Simulation summary

compound & theory & result \\
\hline
monoclinic Ba$_2$ZnO$_3$(001)/cubic SrTiO$_3$(110), fit 2 & r²SCAN+rVV10 & work of separation W$_{sep}$ 1.26 J/m²; shortest film–substrate distance 1.81 Å; dipole-induced potential shift at the interface -1.51 eV \\
tetragonal Nb$_5$Si$_3$(110)/cubic ScAl$_3$(111), fit 2 & r²SCAN+rVV10 & work of separation W$_{sep}$ 3.22 J/m²; shortest film–substrate distance 2.63 Å; interfacial contact potential -0.344 eV \\
Pmn21 Cu2MgSiSe4(010) on P63mc ZnS(10-10) [4H polytype] & r²SCAN+rVV10 & work of separation W$_{sep}$ 0.510 J/m²; shortest film–substrate distance 2.27 Å; dipole-induced potential shift at the interface -0.238 eV \\
orthorhombic Ba$_5$Sb$_4$(100)/cubic BaS(100), fit 2 & r²SCAN+rVV10 & work of separation W$_{sep}$ 0.445 J/m²; shortest film–substrate distance 3.27 Å; dipole-induced potential shift at the interface 1.41 eV \\